First-principles data

Crystal, Symmetry, Case, Functional, Remark, Result
Sc4Se3S, "Cmmm, #65", "Se-site Cl (site 2 of 2), 1 out of 12", r2SCAN, -, density of states within about 0.4 eV of the Fermi level 0.508 states/eV per atom
FeAl5, "I4/mcm, #140", -, vdW-DF2, -, density of states within about 0.4 eV of the Fermi level 0.606 states/eV per atom
CrCoAl5, "P4/mmm, #123", "neutral Al vacancy defect (12-fold site), calculated in a cell of 28 atoms", PBEsol, -, density of states within about 0.4 eV of the Fermi level 0.555 states/eV per atom; spin polarisation near the Fermi level 16.48 %; net spin moment of the cell 9.129 μB; largest spin moment on one atom 2.276 μB
SrRh2As2, "P21/c, #14", "(100) surface plane, 8.4 Å slab", r2SCAN, -, density of states within about 0.4 eV of the Fermi level 0.377 states/eV per atom
Y3Rh2NiIn3, "P31m, #157", "Y-site Lu, 1 out of 9", PBEsol, -, density of states within about 0.4 eV of the Fermi level 0.642 states/eV per atom
Rb2NaMgF6, Fm-3m, "Li substituting for Mg, 1 in 4", SCAN, -, density of states within about 0.4 eV of the Fermi level 1.537 states/eV per atom
ScAuIn5, "P4/mmm, #123", "In-site Al (11-fold site), 1 out of 20", r2SCAN, -, density of states within about 0.4 eV of the Fermi level 0.414 states/eV per atom
Ga5Al3N5P3, "P3m1, #156", -, vdW-DF3-opt2, -, density of states within about 0.4 eV of the Fermi level 0.063 states/eV per atom
Nb2V2C3, "R3m, #160", "Nb-site W (6-fold site), 1 out of 8", HSE06, -, density of states within about 0.4 eV of the Fermi level 0.338 states/eV per atom
Nb5Ni4P4, "P-1, #2", "P-site As, 1 out of 8", r²SCAN-L, -, density of states within about 0.4 eV of the Fermi level 0.500 states/eV per atom
TaAg2, "P6/mmm, #191", -, PBEsol, -, density of states within about 0.4 eV of the Fermi level 0.352 states/eV per atom
Mg3ZrCu4, "R-3m, #166", "neutral Mg vacancy defect (8-fold site), calculated in a cell of 32 atoms", HSE06, -, density of states within about 0.4 eV of the Fermi level 0.394 states/eV per atom
AuAs2F12, "P-1, #2", "F-site Cl (site 5 of 6), 1 out of 24", PBEsol, -, density of states within about 0.4 eV of the Fermi level 0.165 states/eV per atom
NbS2, -, "As substituting for S in a sheet, 1 in 24", LDA, -, density of states within about 0.4 eV of the Fermi level 0.397 states/eV per atom
YRuAl11, "C2/m, #12", "Y-site Lu, 1 out of 4", optB88-vdW, -, density of states within about 0.4 eV of the Fermi level 0.411 states/eV per atom
NbIrNi4, "F-43m, #216", "neutral Ir vacancy defect, calculated in a cell of 24 atoms", r2SCAN, -, density of states within about 0.4 eV of the Fermi level 0.998 states/eV per atom
La2ScPt4Ga3, "P-4m2, #115", "neutral C at an interstitial site, calculated in a cell of 30 atoms", r²SCAN+SOC, -, density of states within about 0.4 eV of the Fermi level 0.552 states/eV per atom
Heusler MnCo2Si, Fm-3m, "As substituting for Mn, 1 in 8", r2SCAN, -, density of states within about 0.4 eV of the Fermi level 0.269 states/eV per atom; spin polarisation near the Fermi level 84.10 %; net spin moment of the cell 38 μB; largest spin moment on one atom 3.252 μB
Mg3Pd4Al, I4/mmm, "neutral Al-on-Pd antisite, 32-atom cell", r2SCAN, -, density of states within about 0.4 eV of the Fermi level 0.340 states/eV per atom
NbW3Mo8, "Cmmm, #65", "Mo-site vanadium (next to 6 Mo and 2 Nb), V doping level: 4.17%", r2SCAN, doubtful, density of states within about 0.4 eV of the Fermi level 0.479 states/eV per atom
LaAg2Al2, "P4/nmm, #129", "neutral Ag vacancy defect (5-fold site), calculated in a cell of 40 atoms", r2SCAN, -, density of states within about 0.4 eV of the Fermi level 0.551 states/eV per atom
BaMg2Au2, "I4/mmm, #139", -, OFR2, -, density of states within about 0.4 eV of the Fermi level 0.501 states/eV per atom
Cr2Co3Ni3, "Fmmm, #69", -, r2SCAN, -, density of states within about 0.4 eV of the Fermi level 1.175 states/eV per atom; spin polarisation near the Fermi level 26.12 %
Y4PdAg2Ga, "R-3m, #166", "Ga-site Cd, 1 out of 4", HSEsol, -, density of states within about 0.4 eV of the Fermi level 0.512 states/eV per atom